DFT results

crystal; space group; case; theory; remark; result; expt.
rock-salt SrS; Fm-3m; -; GGA-PBEsol; -; "direction-averaged optical dielectric constant 4.866; mean long-wavelength refractive index 2.206; signed birefringence (n_ε − n_ω) 0.000"; electronic permittivity = 4.36 (rock-salt), refractive index = 2.11 (at 590 nm)
HfTiGe₂; Amm2, no. 38; [001], [100] shear strain component = +1.5%; rev-vdW-DF2; -; "density of states within about 0.2 eV of the Fermi energy 0.449 states/eV per atom; mean magnitude of the group velocity on the Fermi surface 4.261 10⁵ m/s; strain energy 0.190 meV/atom; σ_shear 0.206 GPa"; -
AgCuCl₂; P3m1, no. 156; pressurized to 2 GPa; GGA-PBE; -; lowest zone-center optical phonon frequency (negative if imaginary) 13.85 cm^-1; -
Cs3KRb2Cl3Br3; Cmm2; -; r²SCAN; -; electron band mass 0.35 mₑ; -
ScIn₂Ga₃N₆; P31m, no. 157; same cell size and shape as ScIn₂Al₃N₆; LDA; doubtful; hole eff. mass (directional harmonic avg.) 2.084 mₑ; -
ZrSiC₂; P6₃mc, no. 186; +0.75% (0001) biaxial strain; GGA-PBE; -; calculated E_gap 0.90 eV; -
AgCuAu; I4mm, no. 107; -; GGA-PBEsol; -; "mass density 13.61 g cm⁻³; average nearest-neighbor distance 2.659 Å; lattice parameter a 2.839 Å; c 11.16 Å; average distance from the Au site to its 14 nearest neighbors 2.919 Å"; -
AlPO4; I-4; +2.4% uniaxial strain along [110]; GGA-PBEsol; -; lowest zone-center optical phonon frequency (negative if imaginary) 102.6 cm^-1; -